Calculated properties

DFT (r2SCAN) gives a freestanding 3.1-nm-thick (111)-oriented thin film of TiSi₂ (titanium disilicide) in Fddd, orthorhombic (with a the shortest axis and c the longest, 50 atomic layers, both faces Si-terminated and cut 0.28 Å above the next Si layer, 300 K, current along [1-10], by projection on atomic spheres) (remark: partly reconstructed from the ideal cut) a ballistic conductance projected onto layer 13 from the top (Si), normalised to the total of 0.5 %, a ballistic conductance projected onto layer 14 from the top (Si), normalised to the total of 0.5 %, a ballistic conductance projected onto layer 15 from the top (Si), normalised to the total of 0.5 %, a ballistic conductance projected onto layer 16 from the top (Ti), normalised to the total of 4.4 %, a ballistic conductance projected onto layer 17 from the top (Ti), normalised to the total of 4.4 % and a ballistic conductance projected onto layer 18 from the top (Si), normalised to the total of 0.5 %.
DFT (r2SCAN) predicts that an unsupported nanowire of diameter 0.81 nm with its axis along [111], made of OsAl in Pm-3m, cubic (20 atoms per repeat, as Al10Os10, 300 K, current along the wire, by projection on atomic spheres) (remark: partly reconstructed from the ideal cut; magnetic here, unlike the bulk, perhaps spuriously; functionals differ widely on its moments; another spin state competes; another spin state is nearly tied, and may conduct very differently) has a proportion of the total ballistic conductance G_bal on atoms with reduced coordination of 85.0 %.